Calculations on Zn$_2$SnSiAs$_4$ in I$\bar{4}$, no. 82 with r2SCAN+rVV10 yield an average volume per atom of 23 A^3/atom. With HSE06, we obtain for CaZnSeS in P3m1 an average volume per atom of 27 A^3/atom. With r2SCAN, we obtain for PuCuAl in P$\bar{6}$2m, no. 189 an average volume per atom of 19 A^3/atom. With r2SCAN+D4, we obtain for PtCr$_2$O$_8$ in C2/m, no. 12 an average volume per atom of 13 A^3/atom. Calculations on Ca$_2$Zn$_3$Ga$_5$ in Ibam, no. 72 with r2SCAN+rVV10 yield an average volume per atom of 19 A^3/atom. Calculations on Pd4CuAl in C2/m with r2SCAN yield an average volume per atom of 14 A^3/atom. With HSE06, we obtain for monoclinic double perovskite La$_2$MgHfO$_6$ an average volume per atom of 13 A^3/atom. Calculations on Ba$_2$Cu$_3$VS$_6$ in C2/c, no. 15 with HSE06 yield an average volume per atom of 22 A^3/atom.